Simulation summary

DFT-r2SCAN run on NiPdPtCu (space group I-4m2) finished: μ0M = 0.34 T, spin polarization P at the Fermi energy = -47 %
r2SCAN+rVV10 run on YCeCs2Se4 (space group P-3m1, #164) finished: μ0M = 0.044 T